rev-vdW-DF2 gives neutral P on the Al site (site 3 of 7) in Al$_7$PAs$_6$ (R3m, #160) (56 atoms per supercell) a calculated gap between the highest occupied and lowest unoccupied levels of 0.000 eV.

GGA-PBE gives the (11-20) face of Ru$_3$Cu (P-6m2, #187) (film thickness 6.8 Å) a density of states N(E) averaged over approximately E$_F$ ± 0.2 eV of 1.187 states/eV per atom.

GGA-PBEsol predicts that the (11-20) face of GaAlO$_3$ (R3m, #160) (film thickness 7.7 Å) has a mean nearest-neighbor separation of 1.837 Å, a film thickness t from the outermost nuclear positions of 7.500 Å and a shortest interatomic distance d$_{min}$ of 1.706 Å.

r²SCAN gives the (11-20) face of Na$_3$YCl$_6$ (R-3, #148) (film thickness 10.5 Å) an electron affinity of 2.3 eV.

GGA-PBE gives the (100) face of YScN$_2$ (P4/nmm, #129) (film thickness 6.7 Å) a VBM depth below vacuum of 3.1 eV.

r2SCAN+D3(BJ) predicts that WMoS$_2$Se$_2$ (Pm, #6) has a lattice parameter along the a axis of 5.595 Å, a cell length b of 3.237 Å, a unit-cell edge length c of 12.78 Å, a theoretical density of 7.200 g/cm3, a mean nearest-neighbor separation of 2.440 Å and a conventional unit-cell parameter β of 90.92 °.

PET-OMat-S (machine-learned potential) predicts that a Cl atom occupying a Se lattice site in a sheet of GePtS$_2$Se$_2$ (substituted fraction x = 1/12) has an energy of substitution of -0.2 eV.

GGA-PBEsol gives an Al atom occupying a Ge lattice site in GeSiO$_4$ (C222$_1$, #20) (substituted fraction x = 1/4) a calculated widest gap in the density of states around E$_F$ of 4.315 eV and a calculated gap between the highest occupied and lowest unoccupied levels of 0.047 eV.

r2SCAN+rVV10 predicts that an In atom occupying a Mg lattice site (site 2 of 3) in MgSnO$_2$ (Pm, #6) (substituted fraction x = 1/6) has a net μ$_{spin}$ per cell of 1 Bohr magnetons and a largest atomic spin magnetic moment of 0.079 Bohr magnetons.

GGA-PBE predicts that a thin (101)-oriented layer of CaFe$_2$P$_2$ (~7 Å thick, outermost P replaced by As) has a mean nearest-neighbor separation of 2.357 Å, a thickness d from the bottommost to the topmost atom of 6.575 Å and a first-neighbor distance from a substitutional site to the film's host atoms of 2.284 Å.

LDA gives the (100) face of Ti$_8$CN$_3$ (Cmmm, #65) (film thickness 3.5 Å) a density of states N(E) averaged over approximately E$_F$ ± 0.2 eV of 0.988 states/eV per atom.

optB86b-vdW predicts that a sheet of Si4H (with F for the outermost H) has an electron affinity of 5.9 eV.

HSE06@PBE predicts that a thin (100)-oriented layer of ZrO$_2$ (thickness t ≈ 8 Å) has an electron affinity of 3.0 eV.

GW (G0W0@PBE) gives ZnCdGeSiO$_6$ (R3, #146) a calculated band gap of 3.8 eV.

GW (G0W0@PBE) gives cubic AlAs a calculated band gap of 2.0 eV. Experiment gives it a band gap of 2.2 eV (298 K).

r²SCAN predicts that a C atom occupying a B lattice site in MoB$_4$ (Immm, #71) (substituted fraction x = 1/20) (remark: doubtful: it includes the strain energy of another functional's geometry) has an energy of substitution of 1.9 eV.